Computed values

compound & case & theory & remark & result \\
\hline
vacuum-separated Hf$_{0.5}$Zr$_{0.5}$O$_2$ (-101) slab containing 6 cation layers and constructed from the monoclinic structure (space group P21/c) & layered order with Hf and Zr each on every other plane, no surface passivation & r²SCAN on r²SCAN+rVV10 geometries & not checked against measurements & E$_{surf}$ (mean of both faces) 1.49 J/m2; total energy relative to the bulk m-phase (P21/c) 541.8 meV per cation; abs(E$_{vac}$(top face) − E$_{vac}$(bottom face)) 0.00 eV \\
a free-standing (100) film of 2 cation layers cut from monoclinic (P21/c) ZrO2 & bare & HSE06 on r²SCAN+rVV10 geometries & not checked against measurements & E$_{surf}$ (mean of both faces) 1.49 J/m2; total energy relative to the bulk m-phase (P21/c) 1286.5 meV per cation; abs(E$_{vac}$(top face) − E$_{vac}$(bottom face)) 0.00 eV \\
free-standing HfO$_2$ slab (parent phase: polar orthorhombic Pca21, orientation: (111), cation layers: 8) & 4 adsorbed H$_2$O per face in a 45 Å² cell, negative face given 1 H⁺ taken from the positive face, polar direction c & PBEsol on r²SCAN+rVV10 geometries & not checked against measurements & E$_{surf}$ (mean of both faces, relative to the crystal and free H2O at 0 K) -0.41 J/m2; energy with respect to the bulk monoclinic (P21/c) phase and isolated H$_2$O at 0 K -12.5 meV per cation; bulk energy of the parent phase with respect to monoclinic P21/c bulk 60.0 meV per cation; cumulative H$_2$O adsorption energy per cell on the initially bare film (negative if energetically favoured) -10.910 eV \\